At the r2SCAN ΔSCF on r2SCAN+rVV10 geometries level, a surface O atom (bonded to H and 2 Hf; donating an H bond to F; 0.1 Å above the adsorbate-free surface's top heavy atom) beside reacted HF (split into F (on Hf) and H (on O)) on clean m-HfO₂(1̄11) (surface concentration Γ = 0.76 nm⁻²) (remark: its lab check passed, but had no case like this; other products may be lower) shows a binding energy Eb of the oxygen 1s level with respect to the vacuum level of the surface without adsorbates (calibrated to one measured line) of 536.80 eV, an O 1s binding energy shift relative to the substrate peak of 1.32 eV, an O 1s initial-state shift vs. the substrate line of 0.21 eV and a final-state contribution to the O 1s core-level shift relative to the substrate peak of 1.11 eV.

According to HSE06 ΔSCF on r2SCAN+rVV10 geometries, an O atom (in CO2; bonded to C) of reacted CO2 (turned into C2H3O2 (with CH3 from the slab, on Si)) on CH₃-functionalized α-cristobalite SiO₂(101) with 4.9 Si–CH₃ sites/nm² (surface concentration Γ = 0.61 nm⁻²) (remark: its lab check passed, but had no case like this; other products may be lower) has a binding energy Eb of the oxygen 1s level with respect to the vacuum level of the surface without adsorbates (calibrated to one measured line) of 537.01 eV and an O 1s binding energy shift relative to the substrate peak of 0.26 eV.

At the r2SCAN ΔSCF on r2SCAN+rVV10 geometries level, an O atom (bonded to O and Al of the surface) of adsorbed atomic O on am-Al₂O₃ with a surface F concentration of 7.2 at./nm² (surface concentration Γ = 0.90 nm⁻²) (remark: its lab check passed, but had no case like this; one small patch, and a learned potential made the glass; the surface is metastable, as it has a lower form; a bond of the surface opens; less sure, as electrons probably drifted into a level that the hole pulls down) shows a binding energy Eb of the oxygen 1s level with respect to the vacuum level of the surface without adsorbates (calibrated to one measured line) of 538.75 eV, an O 1s binding energy shift relative to the substrate peak of 1.03 eV and a final-state contribution to the O 1s core-level shift relative to the substrate peak of 0.24 eV.